Simulation summary

At the r2SCAN ΔSCF on r2SCAN+rVV10 geometries level, an F atom (bonded to 2 Hf of the surface) of reacted WF6 (split into F5H2NW (with NH2 from the slab, on Hf and O) and F (on Hf)) on aminated (001) surface of monoclinic HfO₂ with 3.8 bridging NH₂ and 3.8 bridging OH groups per nm² (θ = 0.95 nm⁻²) (remark: not checked against measurements; the surface is metastable, as it has a lower form; other products may be lower) shows a F 1s binding energy minus that of F bonded to W in gaseous WF₆ of -4.12 eV, an initial-state component of the F 1s binding energy shift with respect to F bound to W in gaseous WF₆ of -2.90 eV and a final-state component ΔE_final of the F 1s shift from F bonded to W in WF₆ gas of -1.22 eV.